Calculated properties

| compound | space group | case | functional | remark | result |
|---|---|---|---|---|---|
| EuMg2Au | #63 | - | HSEsol | - | volume per atom 24.8 Å^3/atom |
| CsScS2O8 | #164 | on the lattice of RbScS2O8 | r2SCAN | doubtful: two programs disagree under PBEsol | optical anisotropy Δn (ne − no) -0.035 |
| Ba2MgCrO6 | Fm-3m | - | OFR2 | doubtful: it includes the strain energy of another functional's geometry | enthalpy of formation -2.49 eV per atom |
| barium aluminum oxide | #40 | - | PBEsol | - | ε(0) 10.8 |